According to revTPSS, AgCuAlGaSe4 (Pm) has an AgCuAl₂Se₄–AgCuGa₂Se₄ mixing energy (Amm2 endmembers as reference) of 0.779 meV atom⁻¹.

According to GGA-PBEsol, substitutional cobalt on the nickel site (Co_Ni) in Al₈NiZr₂ (P4/mmm) (substituted fraction x = 1/4) has a substitution energy of -0.15 eV.

According to r²SCAN, a ScSr₂O₃Cl(100) slab (P4/nmm) (4.1 Å thick film) has an ionisation energy of 5.55 eV.

According to GGA-PBEsol, Ni₂Sr₂As₂N (C2/m) has a formation enthalpy of -0.71 eV atom⁻¹.

According to optB88-vdW, a neutral Ge vacancy (site 1 of 3) in Sr2MgPd3Ge4 (P-4m2) (30-atom cell, from the pure elements) (remark: doubtful: it includes the strain energy of another functional's geometry) has an E_form of 0.70 eV.

According to HSE, a RhCa₂F₈(001) slab (C2/m) (12.7 Å thick film) has a surface energy per unit area of 0.40 J/m².

At the PET-OMat-S (machine-learned potential) level, substitutional gold on the platinum site (Au_Pt) (site 1 of 2) in D0c AlPt₃ (substituted fraction x = 1/24) shows a substitution energy of 0.55 eV.

According to r²SCAN, substitutional nickel on the aluminum site (Ni_Al) (13-fold site) in Al₁₆Ir₇Ti₆ (Fm-3m) (substituted fraction x = 1/16) has a substitution energy of 1.38 eV.